Computed values

Formula, Space group, System, Theory, Remark, Result
MgO, Fm-3m, "Ge on Mg's site, net spin 0 μB at charge +2 and 1 μB at charge +1", HISS, "one charge is never the lowest (negative U); such barriers missed their lab check, and real ones can be far lower", "hole capture barrier E_b (classical, CCD, initial charge state q = +1) 1.36 eV"
diamond cubic Si, -, "Se_{Si}-Au_{Si}, total magnetization (μB): 1 for q = 0, 0 for q = -1", HISS, "such barriers missed their lab check, and real ones can be far lower", "electron capture barrier E_b (classical, CCD, initial charge state q = 0) 0.02 eV; non-radiative electron-capture barrier by Marcus theory, starting from charge state 0 0.01 eV; Marcus barrier for hole capture in charge state -1 1.72 eV"
beta-Ga2O3, -, "vanadium substituting for gallium, Ga site, CN = 4 (O), d_avg = 1.84 Å, M = 0 μB (q = +2), 1 μB (q = +1), metastable at q = +1", HSE, "the host also self-traps holes; such barriers missed their lab check, and real ones can be far lower", "hole capture barrier E_b (classical, CCD, initial charge state q = +1) 0.09 eV; Marcus barrier for hole capture in charge state +1 0.08 eV"
rutile (O2Ti), -, "Fe_{Ti}, total magnetization (μB): 5 for q = -1, 4 for q = -2", DD-r2SCAN, "depends on the cell's size; from an extrapolated curve; such barriers missed their lab check, and real ones can be far lower", "electron capture barrier E_b (classical, CCD, initial charge state q = -1) 0.00 eV; non-radiative electron-capture barrier by Marcus theory, starting from charge state -1 0.00 eV"
hexagonal La2O3, No. 164, "C_{La}, net magnetization 0 μB (q = -1), 1 μB (q = -2), metastable geometry for q = -1", HSE, "it has rearranged away from the named sites; one charge is never the lowest (negative U); the same atoms are lower as another defect; the host also self-traps holes; such barriers missed their lab check, and real ones can be far lower", "hole capture barrier E_b (classical, CCD, initial charge state q = -2) 1.84 eV"
zinc-blende AsGa, -, "Ir_{Ga}, total magnetization (μB): 2 for q = 0, 3 for q = -1", r²SCAN, "the spin is unsure; the carrier changes its orbital on the way; from an extrapolated curve; such barriers missed their lab check, and real ones can be far lower", "hole capture barrier E_b (classical, CCD, initial charge state q = -1) 0.80 eV"
beta-Si3N4, P63/m, "Tc on Si's site, net spin 0 μB at charge -3 and 1 μB at charge -4, in a metastable form at charge -4", r²SCAN, "one charge is never the lowest (negative U); an unsure charge correction; one charge would lose its carrier to a band; such barriers missed their lab check, and real ones can be far lower", "electron capture barrier E_b (classical, CCD, initial charge state q = -3) 0.34 eV; non-radiative electron-capture barrier by Marcus theory, starting from charge state -3 0.31 eV"
tetragonal SrTiO3, I4/mcm, "Au on Ti's site, net spin 0 μB at charge +1 and 1 μB at charge 0", HSE, "one charge is never the lowest (negative U); the carrier changes its orbital on the way; depends on the cell's size; may include a distortion of the host itself; from an extrapolated curve; such barriers missed their lab check, and real ones can be far lower", "electron capture barrier E_b (classical, CCD, initial charge state q = +1) 0.00 eV"
HfZrO4, Pc, "S on O's site, on the O site with 2 Hf + 2 Zr neighbours at a mean 2.19 Å, net spin 0 μB at charge +6 and 1 μB at charge +5", DD-r2SCAN, "it has rearranged away from the named sites; one charge is never the lowest (negative U); an unsure charge correction; a lower structure may be missing; the host also self-traps holes; such barriers missed their lab check, and real ones can be far lower", "hole capture barrier E_b (classical, CCD, initial charge state q = +5) 0.11 eV; Marcus barrier for hole capture in charge state +5 0.19 eV"
m-HfO2, -, "Vac_{O}-Mg_{Hf}, O site, CN = 3 (Hf), d_avg = 2.08 Å, M = 0 μB (q = 0), 1 μB (q = -1), metastable at q = 0", r²SCAN, "such barriers missed their lab check, and real ones can be far lower", "electron capture barrier E_b (classical, CCD, initial charge state q = 0) 0.00 eV; non-radiative electron-capture barrier by Marcus theory, starting from charge state 0 0.00 eV"
α-quartz O2Si, No. 154, "H_{i}-Sn_{Si}, total magnetization (μB): 0 for q = +1, 1 for q = 0", HSE, "such barriers missed their lab check, and real ones can be far lower", "hole capture barrier E_b (classical, CCD, initial charge state q = 0) 1.36 eV; Marcus barrier for hole capture in charge state 0 0.67 eV"
α-Al2O3, No. 167, "Re_{Al}, total magnetization (μB): 3 for q = +1, 2 for q = 0", HSE, "from an extrapolated curve; such barriers missed their lab check, and real ones can be far lower", "electron capture barrier E_b (classical, CCD, initial charge state q = +1) 1.31 eV"
2H-Se2W, -, "Vac_{W}, net magnetization 2 μB (q = 0), 3 μB (q = -1), metastable geometry for q = 0", r²SCAN, "the spin is unsure; the carrier changes its orbital on the way; from an extrapolated curve; such barriers missed their lab check, and real ones can be far lower", "hole capture barrier E_b (classical, CCD, initial charge state q = -1) 0.24 eV"
cubic O3Y2, No. 206, "O_{i}, net magnetization 0 μB (q = 0), 1 μB (q = -1), metastable geometry for q = 0", HISS, "a lower electronic state was found; one charge is never the lowest (negative U); one vibration describes it poorly; such barriers missed their lab check, and real ones can be far lower", "electron capture barrier E_b (classical, CCD, initial charge state q = 0) 0.17 eV"
bixbyite In2O3, -, "Vac_{In}-Ga_{In}, on In bonded to 6 O at 2.19 Å on average and In bonded to 6 O at 2.19 Å on average, magnetization 0 μB per cell at charge -1 and 1 μB per cell at charge -2, not the lowest-energy form at charge -1", r²SCAN, "a lower electronic state was found; one charge is never the lowest (negative U); one vibration describes it poorly; such barriers missed their lab check, and real ones can be far lower", "electron capture barrier E_b (classical, CCD, initial charge state q = -1) 0.72 eV"
diamond-cubic Ge, No. 227, "P_{Ge}-C_{Ge}, total magnetization (μB): 0 for q = +1, 1 for q = 0", r²SCAN, "a lower electronic state was found; the pair isn't bound at some charges; one vibration describes it poorly; from an extrapolated curve; such barriers missed their lab check, and real ones can be far lower", "electron capture barrier E_b (classical, CCD, initial charge state q = +1) 0.08 eV; non-radiative electron-capture barrier by Marcus theory, starting from charge state +1 0.03 eV; Marcus barrier for hole capture in charge state 0 0.05 eV"